{"compound": "foordite (SnNb2O6)", "system": "-3.6% uniaxial strain along [100], other dimensions held", "method": "GGA-PBEsol", "computed lowest direct bandgap [eV]": 1.627}
{"compound": "TlC4O2F2", "space_group": "P-1, triclinic", "system": "-0.75% uniaxial strain along [010]", "method": "r²SCAN", "computed band gap [eV]": 3.0}
{"compound": "Ir3AgCu4", "space_group": "Cm, monoclinic", "method": "PET-OMAD-S (machine-learned potential)", "mean atomic volume [Å3/atom]": 13}
{"compound": "Zr4VGe3", "space_group": "I4/mcm, tetragonal", "method": "LDA+SOC", "remark": "doubtful: it includes the strain energy of another functional's geometry", "formation energy [eV atom⁻¹]": -0.8}